{"compound": "bare (100) face of TiN", "system": "reaction [C5H7O2]* + RuO4 → [C5H7O2]O2RuO2* at a full inhibitor layer of acetylacetone (enol) (bound by Hacac → C5H7O2* + ½ H2; 3.4 per nm²), 1.78 nm² cell, gas at 10 Pa", "method": "transition-state theory on rev-vdW-DF2//r2SCAN+rVV10", "remark": "not checked against measurements; each molecule is taken to wait as the bound ion; its electronic state is in doubt; the adsorbed precursor is ionized, so this holds only at about one per cell; with estimated vibrations", "log k (base 10, k in s⁻¹) for the surface reaction from the adsorbed state at 250 °C": -0.7}
{"compound": "amorphous SiO₂ surface with an OH density of 4.1 nm⁻²", "system": "reaction O-H* + SiH2I2 → O-SiH2I* + HI at a full inhibitor layer of (dimethylamino)trimethylsilane (bound by SiMe3(NMe2) + H* → SiC3H9* + C2H7N; 2.8 per nm²), less one molecule per cell,, 1.45 nm² cell, gas at 10 Pa", "method": "transition-state theory on r2SCAN+rVV10", "remark": "not checked against measurements; from a constrained structure, not a true saddle; one patch of a glass that a learned potential made; the slab has a lower form; with estimated vibrations", "activation energy of the reaction from the adsorbed state, from the local Arrhenius slope at 400 °C [eV]": 0.87, "log10 of the prefactor of the reaction from the adsorbed state in s⁻¹ at 400 °C": 12.0, "log k (base 10, k in s⁻¹) for the surface reaction from the adsorbed state at 400 °C": 5.5, "lg(k_rev/s⁻¹), T = 400 °C": 5.2, "log10 of the reaction probability at 400 °C": -8.6}
{"compound": "Ge(100)-(2×1), with one H on each dimer atom", "system": "reaction MoO2Cl2 → MoO2Cl* + Cl*, 1.28 nm² cell", "method": "r2SCAN+rVV10", "remark": "not checked against measurements", "ΔE, separated reactants → adsorbed products, annealed surface [eV]": 0.06}
{"compound": "amorphous HfO₂ surface with 6.7 F atoms per nm²", "system": "reaction F* + Hf(NEtMe)4 → NEtMe* + HfF(NEtMe)3 (Hf(NEtMe)4 = tetrakis(ethylmethylamido)hafnium), 1.19 nm² cell, gas at 10 Pa", "method": "transition-state theory on rev-vdW-DF2//r2SCAN+rVV10", "remark": "this method missed its lab check on sticking probabilities; a higher saddle may lie on the way; crowded by its periodic images; one patch of a glass that a learned potential made; the slab has a lower form", "activation energy of the reaction from the adsorbed state, from the local Arrhenius slope at 250 °C [eV]": 0.60, "log k (base 10, k in s⁻¹) for the surface reaction from the adsorbed state at 250 °C": 5.5, "lg(k_rev/s⁻¹), T = 250 °C": 8.5, "log10 of the forward turnover frequency in s⁻¹ at 250 °C, neglecting the reverse reaction": 4.0}
{"compound": "native oxide of Co metal (wurtzite CoO(0001) model, 5.7 bridging OH groups per nm²)", "system": "reaction O-H* + Ru(tmm)(CO)3 → O-Ru(CO)3(tmm·H)* (Ru(tmm)(CO)3 = tricarbonyl(trimethylenemethane)ruthenium) at a full inhibitor layer of butylphosphonic acid (bound by BuPO3H2 → PC4H10O3* + H*; 2.8 per nm²), less one molecule per cell,, 1.40 nm² cell, gas at 10 Pa", "method": "transition-state theory on HSE06-D3(BJ)//r2SCAN+rVV10", "remark": "not checked against measurements; the reference layer relaxed to a lower form; with estimated vibrations", "activation energy of the reaction from the adsorbed state, from the local Arrhenius slope at 250 °C [eV]": 1.70, "log k (base 10, k in s⁻¹) for the surface reaction from the adsorbed state at 250 °C": -3.5, "lg(k_rev/s⁻¹), T = 250 °C": 2.1, "log10 of the forward turnover frequency in s⁻¹ at 250 °C, neglecting the reverse reaction": -8.5}
{"compound": "amorphous Si3N4 with 4.3 NH2 and 4.3 NH per nm², carrying the product of N-H* + MoCp2H2 → N-MoH2(C5H5)* + CpH", "system": "reaction MoH2(C5H5)* + H2 → MoH3* + CpH, 1.16 nm² cell", "method": "HSE06-D3(BJ)//r2SCAN+rVV10", "remark": "not checked against measurements; its edge-sharing tetrahedra may be unusually reactive; one patch of a glass that a learned potential made; the slab has a lower form", "energy of the adsorbed products relative to the separated reactants [eV]": 0.46, "ΔEr for non-interacting reactants going to non-interacting products [eV]": 2.75, "reaction energy from the separated reactants to the separated products, with the surface annealed [eV]": 2.04, "gaseous product desorption energy [eV]": 2.28}
{"compound": "bare W(110)", "system": "dicarbonyl(methylcyclopentadienyl)(nitrosyl)molybdenum adsorbed on a full inhibitor layer of acetylacetone (enol) (bound by Hacac → C5H7O2* + ½ H2; 2.7 per nm²), less one molecule per cell,, 1.48 nm² cell", "method": "r2SCAN+rVV10", "remark": "the adsorbed molecule has taken so much charge that it has all but reacted", "shortest molybdenum–tungsten distance, from the molecule to the surface [Å]": 2.65}
{"compound": "bare Ru(0001) slab", "system": "reaction Ru(tmm)(CO)3 → Ru(tmm)(CO)2* + CO* (Ru(tmm)(CO)3 = tricarbonyl(trimethylenemethane)ruthenium) at a full inhibitor layer of 1-hexene (bound by BuCHCH2 → C6H11* + ½ H2; 4.4 per nm²), less one molecule per cell,, 1.57 nm² cell", "method": "r2SCAN+rVV10", "remark": "other bonds change too; the inhibitors move aside, over an unknown barrier", "Bader charge on the reacting C atom in the transition state [e]": 0.58}